First-principles data

Within GGA-PBE, trigonal La1 Lu1 O3 (P3m1) is found to have an E_f of -3.48 eV atom⁻¹.